First-principles data

| Formula | Symmetry | Functional | Result |
|---|---|---|---|
| Li6O(AsO4)I | F-43m, cubic | r2SCAN shifted to the HSE06 gap | lowest photon energy with direct absorption coefficient α_dir ≥ 10 μm⁻¹ 6.62 eV; direct absorption coefficient at 589 nm 0.00 per μm; ideal solar cell efficiency for a 0.5 μm thick absorber with direct absorption only 0.0 % |
| Ra2CrUO6 | Fm-3m | r2SCAN+U shifted to the HSE06 gap | lowest photon energy with direct absorption coefficient α_dir ≥ 10 μm⁻¹ 4.57 eV; direct absorption coefficient at 589 nm 0.00 per μm; ideal solar cell efficiency for a 0.5 μm thick absorber with direct absorption only 0.0 % |
| C26H10F2N4S2 | P-1 | r2SCAN+rVV10 shifted to the HSE06 gap | lowest photon energy with direct absorption coefficient α_dir ≥ 10 μm⁻¹ 1.54 eV; ideal solar cell efficiency for a 0.5 μm thick absorber with direct absorption only 24.9 % |
| Ra2FePaO6 | Fm-3m, cubic | r2SCAN+U shifted to the HSE06 gap | lowest photon energy with direct absorption coefficient α_dir ≥ 10 μm⁻¹ 4.32 eV; direct absorption coefficient at 589 nm 0.00 per μm; ideal solar cell efficiency for a 0.5 μm thick absorber with direct absorption only 0.6 % |